First-principles data

At the DFT-r2SCAN level, an O atom (bonded to 1 In, 1 Ga and 1 Zn; 2.79 Å from the defect) at an O vacancy holding one H (charge -1; as H on metal; the missing O was bonded to 4 In; nearest metals In at 1.9 Å, In at 2.0 Å, In at 2.5 Å, In at 2.7 Å and Ga at 3.6 Å) in InGaZnO₄ in a low-density amorphous state at 5.53 g/cm³ (remark: not checked against measurements; a learned potential made the glass; metals trap two of the electrons, and in HSE06 such forms are almost never as stable as charge +1; includes a lasting rearrangement of the glass; without the cell's charged background, about 0.2 eV higher per unit of positive charge; with the core hole its sign may differ) shows an initial-state O 1s core-level binding energy shift relative to the O average in the defect-free film of 0.32 eV and an O 1s binding energy shift without final-state effects, relative to the same atom in the absence of the defect of 0.28 eV. According to r2SCAN ΔSCF on r2SCAN+rVV10 geometries, an O atom (in C6H20Hf2N3O3; bonded to 2 Hf) of the adsorbed product of the step Hf-O-H* + Hf(NMe2)4 → Hf-O-Hf(NMe2)3* + HNMe2 (earlier: HfCl4 binds at O-H and loses Cl as HCl, then H2O replaces the grafted group's Cl with OH, releasing HCl (three times)) on low-cristobalite SiO₂ (101) facet terminated by single silanols at 4.9/nm² (coverage = 0.61/nm2) (remark: its lab check passed, but had no case like this; the product may have lower forms) has an E_B(O 1s) (adsorbate-free surface E_vac = 0, calibrated to one experimental line) of 535.52 eV, an O 1s binding energy shift relative to the substrate peak of -2.46 eV, an initial-state term of ΔE_B(O 1s) relative to the substrate line of -1.27 eV and a relaxation contribution to the O 1s chemical shift with respect to the substrate peak of -1.19 eV.